Calculated properties

compound, case, theory, remark, shortest nonbonded N···H distance between adsorbate N and surface H [Å], largest Δd(N-N) on adsorption [Å], largest Δd(N-O) on adsorption [Å]
N2O on the AlN(0001) surface with 3/4 ML NH2 and 1/4 ML NH3 on the top Al atoms, "coverage 1.00 per nm², intact", r2SCAN+rVV10, the slab has an unscreened polarization field, 2.58, 0.000, 0.000